First-principles data

At the r²SCAN+rVV10 level, Cu₄I₂O (P4̄2m) shows an enthalpy of formation of -0.2 eV/atom.

According to r²SCAN, Ca₄O₃ (P4/nmm) has an enthalpy of formation of -2.7 eV/atom.